Computed values

Y4Fe4B3C in I4mm by r2SCAN → DOS within ~0.4 eV of EF 0.592 states/eV per atom, spin polarization ratio near the Fermi energy -34.62 %, maximum phonon frequency at Γ (simulation cell) 545.3 1/cm, largest local spin magnetic moment μ_spin 1.682 μB, mixing energy relative to YFeB and YFeC in the P4/nmm structure -2.670 meV per atom
pyrite-type platinum diantimonide in Pa-3, -2.25% biaxial strain in the (001) plane by PBEsol → DOS within ~0.4 eV of EF 0.166 states/eV per atom, total energy per atom referenced to zero strain 19.99 meV per atom, ⟨σ∥⟩ (tension positive) -6.612 GPa
CoGeNi2PtSi in P4mm by HSE06 → DOS within ~0.4 eV of EF 0.429 states/eV per atom
Ag2AuLu3Pd6 in C2/m by AM05 → DOS within ~0.4 eV of EF 0.325 states/eV per atom
TaF4 in I4/mmm by LDA → DOS within ~0.4 eV of EF 0.515 states/eV per atom, maximum phonon frequency at Γ (simulation cell) 656.7 1/cm
FeRh2Ti3 in P4/mmm by vdW-DF-C09 → DOS within ~0.4 eV of EF 0.923 states/eV per atom
Ag5PdSn2 in I4/mmm by WC → DOS within ~0.4 eV of EF 0.360 states/eV per atom
Mg6NiPd4Pt in I4/mmm by rMS-RPBEl → DOS within ~0.4 eV of EF 0.298 states/eV per atom
O3Ti5Zr in P31m by PBEsol → DOS within ~0.4 eV of EF 0.445 states/eV per atom, VRH shear modulus G 103.3 GPa, Hill-averaged Young's modulus 262.3 GPa, maximum phonon frequency at Γ (simulation cell) 514.5 1/cm, mixing energy relative to Ti2O and Zr2O in the P-3m1 structure 41.66 meV per atom, Voigt-Reuss-Hill Poisson ratio ν_VRH 0.270
BiMn2S in C2/m by optB88-vdW → DOS within ~0.4 eV of EF 0.610 states/eV per atom, spin polarization ratio near the Fermi energy -37.45 %, largest local spin magnetic moment μ_spin 3.903 μB
AlGe2La2Pt in Pc by r2SCAN → DOS within ~0.4 eV of EF 0.548 states/eV per atom, maximum phonon frequency at Γ (simulation cell) 347.3 1/cm, mixing energy relative to LaAlGe and LaPtGe in the I41md structure 22.02 meV per atom
ordered Zr0.5Ti0.5W2Mo3 in C2/m by PBEsol → DOS within ~0.4 eV of EF 0.622 states/eV per atom, VRH shear modulus G 109.2 GPa, Hill-averaged Young's modulus 286.7 GPa, Voigt-Reuss-Hill Poisson ratio ν_VRH 0.313, isotropic aggregate VP 5.620 km/s, shear sound speed (polycrystalline) 2.932 km/s
Ge2Ti2VZr in P-4m2 by PBEsol → DOS within ~0.4 eV of EF 0.822 states/eV per atom, maximum phonon frequency at Γ (simulation cell) 320.5 1/cm, mixing energy relative to TiVGe and TiZrGe in the P4/nmm structure 33.77 meV per atom
arsenic in P-3m1 by optPBE-vdW → DOS within ~0.4 eV of EF 0.123 states/eV per atom, maximum phonon frequency at Γ (simulation cell) 288.9 1/cm
Pt5Rh in P2/m by r2SCAN-L → DOS within ~0.4 eV of EF 1.626 states/eV per atom
ordered PtSSe0.5Te0.5 in P1 by r2SCAN → DOS within ~0.4 eV of EF 0.228 states/eV per atom